Computed values

RPBE//rev-vdW-DF2 gives the dissociation of adsorbed HCOOH into adsorbed CHOH and O on Ru(10-15) at an EtCp precoverage of 1.8 nm⁻² (1.69 nm² cell) (remark: the clean surface was searched harder than the layer; the clean surface's cell may differ in width) a ΔEa,app (covered − clean), with gas-phase reference states of 0.29 eV.